Calculated properties

Compound	Space group	Method	Absorption of a small sphere in water (400 to 700 nm) [μm²/μm³]	Absorption of a small sphere in water (700 to 1350 nm) [μm²/μm³]
Mn6Ni16P7	Fm-3m	r2SCAN meta-GGA	15	4.5
Ni2InSi	P63/mmc, No. 194	r2SCAN meta-GGA	19	6.1
TaRuZn	Cmcm, No. 63	r2SCAN meta-GGA	9.9	6.1
Ag6AlSb	P4/mmm, No. 123	r2SCAN meta-GGA	19	3.1
La2GaSi2	Immm, No. 71	r2SCAN meta-GGA	13	4.5
Mg2IrPd	P4/mmm, No. 123	r2SCAN meta-GGA	20	4.7
YCo2B2C	I4/mmm, No. 139	r2SCAN meta-GGA	17	4.7
LaAu11Ga	C2/m, No. 12	r2SCAN meta-GGA	22	3.8